DFT results

Q: What does r2SCAN give for the (0001) surface of ScCo3B2 (P6/mmm) (ending in half a plane of ScB2 over 3 Co)?
A: The Sc surface-atom displacement along the outward normal, referenced to the slab center is -0.08 Å and the B surface-atom displacement along the outward normal, referenced to the slab center is -0.28 Å.

Q: What does r2SCAN give for the (001) surface of NaLa2OsO6 (P21/c) (ending in half a plane of La over O)?
A: The La surface-atom displacement along the outward normal, referenced to the slab center is -0.38 Å.